PBEsol+DMFT gives FeGaCu$_2$O$_4$ (space group P$\bar{6}$m2) (shear strain of +0.75% between the [1$\bar{1}$00] and [0001] directions) a largest paramagnetic-state d-shell local moment at long times of 4.732 Bohr magnetons and an instantaneous d-shell moment (maximum over sites) of 4.757 Bohr magnetons.
PBEsol+DMFT gives Hf2ZrVN4 (space group Pmmm) (at 12 GPa) a largest paramagnetic-state d-shell local moment at long times of 2.001 Bohr magnetons and an instantaneous d-shell moment (maximum over sites) of 2.448 Bohr magnetons.